Calculated properties

K3RbBeSb2 (potassium rubidium beryllium antimonide) (space group R3m, no. 160) was studied in r2SCAN, where its static dielectric constant κ equals 7.7.

In2Ga4AlP7 (indium gallium aluminum phosphide) (space group Imm2, no. 44) (+2% uniaxial strain along [100], other dimensions held) was studied in r2SCAN, where its static dielectric constant κ equals 11.8.

Within PBEsol, In2Ga2AlP5 (space group Imm2) (remark: doubtful) is found to have a static dielectric constant κ of 12.9.

Within r2SCAN, GaB4As3PSb (space group P1) is found to have a static dielectric constant κ of 10.9.

Within r2SCAN, Ge3Se4O2 (space group P1, no. 1) (+1.2% biaxial strain in the (010) plane) is found to have a static dielectric constant κ of 10.3.

Experiment gives unstrained Mg3V2O8 (Cmce) a static permittivity of 9.4 (ceramic, microwave frequency). magnesium orthovanadate (space group Cmce, no. 64) (+1% biaxial strain in the (001) plane) was studied in PBEsol, where its static dielectric constant κ equals 9.8.

RbBa2TaO5 (space group Immm) (-1.6% biaxial strain in the (010) plane) was studied in r2SCAN (remark: doubtful: two programs disagree under PBEsol), where its static dielectric constant κ equals 22.8.

LiBSe2 (space group I-42d) was studied in PBEsol, where its static dielectric constant κ equals 8.5.